First-principles data

compound & symmetry & method & hole mass (harmonic mean over directions) [m_e] \\
\hline
tetragonal ordered Mg$_{0.5}$Hg$_{0.5}$SiP$_{2}$ & I$\bar{4}$, tetragonal & r2SCAN meta-GGA & 0.386 \\